Computed values

When a surface Zr atom (bonded to 6 O and H, and to C of the adsorbate; 1.3 Å below the adsorbate-free surface's top heavy atom) beside intact adsorbed InMe3 on hydroxylated monoclinic ZrO2(-111), with 4.5 bridging OH per nm² (coverage 0.75 per nm²) is calculated with HSE06 ΔSCF on r2SCAN+rVV10 geometries (remark: its lab check passed, but had no case like this; a bond of the surface opens; less sure for a transition metal in a compound), the EB(Zr 3d5/2) − EB(substrate Zr 3d5/2) is 0.34 eV.
When a Zr atom (in Cl3Zr; bonded to 3 Cl, and to 3 O of the surface) of the adsorbed product of the step O-H* + ZrCl4 → O-ZrCl3* + HCl on hydroxylated β-Ga2O3(010), with 5.8 terminal OH and 5.8 bridging OH per nm² (coverage 0.73 per nm²) is calculated with HSE06 ΔSCF on r2SCAN+rVV10 geometries (remark: not checked against measurements; the product may have lower forms; less sure for a transition metal in a compound), the zirconium 3d5/2 core-electron binding energy shift (ΔCEBE) from Zr bonded to 4 Cl in gaseous ZrCl4 is -1.81 eV.